According to rev-vdW-DF2, antiparallel BL SnS₂ in the AbC AcB → AbC BaC sliding transition (P = 1 GPa along the layer normal, ABC notation starting at the bottom, uppercase for anion sites) (remark: not checked against measurements) has a max. interlayer shear stress of 601 MPa.
At the r2SCAN+rVV10 level, an antiparallel bilayer of CdI2-type ZnBr2 on SnSe2 sliding from AbC AcB to AbC BaC stacking (stacking order: bottom → top, anions: uppercase, in-plane lattices: strained to match) (remark: not checked against measurements; rough, as the fitted sliding curve is poor; the shear stress is rough) shows a τ_max for interlayer sliding out of AbC AcB stacking of 253 MPa.
According to LDA, ZrSSe on ZrS₂ with the S plane at the interface (S-Zr-Se upward), sliding from AbC AbC to AbC BcA stacking (stacking order: bottom → top, anions: uppercase, in-plane lattices: strained to match) (remark: not checked against measurements) has an interlayer shear strength τ_s out of AbC AbC stacking of 566 MPa.
According to rev-vdW-DF2, parallel bilayer BN on the sliding pathway with initial state Ab Bc and final state Ab Ca (stacking listed bottom to top, anions in uppercase) (remark: not checked against measurements) has a max. interlayer shear stress of 263 MPa.
At the LDA level, PtSSe on PtSe₂ with the Se plane at the interface (Se-Pt-S upward), sliding from AbC AbC to AbC BcA stacking (stacking order: bottom → top, anions: uppercase, in-plane lattices: strained to match) (remark: not checked against measurements) shows an interlayer shear strength τ_s out of AbC AbC stacking of 1645 MPa.